DFT results

| compound | method | remark | base-10 logarithm of the desorption rate constant in s⁻¹ at 200 °C | base-10 logarithm of the desorption rate constant in s⁻¹ at 300 °C | base-10 logarithm of the desorption rate constant in s⁻¹ at 400 °C |
|---|---|---|---|---|---|
| Al(EtCp)(CH3)2 adsorbed on Al-terminated NiAl(100) | detailed balance with unit sticking on optB88-vdW//rev-vdW-DF2 | the same calculation in rev-vdW-DF2 missed its lab check on binding energies; an adsorbate's ring lies on the surface, and has nearly left its metal | -11.1 | -5.6 | -1.7 |
| CH3N(CH3)CH2CHCH2 on Al-terminated Ni2Al3(10-11) | detailed balance with unit sticking on RPBE//rev-vdW-DF2 | the same calculation in rev-vdW-DF2 missed its lab check on binding energies | 5.9 | 8.4 | 10.0 |
| CH3NC(CH3)NCH2 adsorbed on η2-CuAl(001) terminated by Al and Cu (axes b < c < a) | detailed balance with unit sticking on optB88-vdW//rev-vdW-DF2 | the same calculation in rev-vdW-DF2 missed its lab check on binding energies | -19.8 | -12.9 | -8.1 |